Q: What does r2SCAN on HSE06 geometries give for nitrogen on the boron site in hexagonal boron nitride (at the measured lattice, charge -1, spin 1/2, about Cs symmetry, nucleus: B with 3 N at 1.38 to 1.48 Å, 2.84 Å from the atom with the most spin, mean of 2 alike) (remark: a lower, rearranged state exists; in a test radical the isotropic part was over 25% off the all-electron value)?
A: The ¹¹B isotropic HFCC is -3.22 MHz and the axial part b of the boron-11 hyperfine tensor (where A∥ = a + 2b) is -1.40 MHz.